compound	symmetry	case	theory	result	observed
AgAu3Cu2Sn2	Pm	+3% biaxial strain in the (001) plane	DFT-PBE	density of electronic states g(E) within roughly 0.2 eV on either side of the Fermi level 0.327 states/eV per atom; ΔE vs. the undeformed cell 8.248 meV/atom; mean biaxial stress (tension positive) 2.170 GPa	-
tetragonal H4 Hf1 Zr1	P4/mmm	-	PET-MAD-S 1.6 (machine-learned potential)	total-energy difference E − E(ordered R-3m) -0.755 meV/atom	-
rock salt BP	-	-	WC	calculated band gap 0.00 eV	BP (phase not stated): band gap 2.1 eV (approximate value)
orthorhombic Bi1 Ga1 Zr2	Amm2	strained +1.5% in shear between [001] and [010]	PET-MAD-S 1.6 (machine-learned potential)	ΔE vs. the undeformed cell 0.666 meV/atom; τ 0.573 GPa	-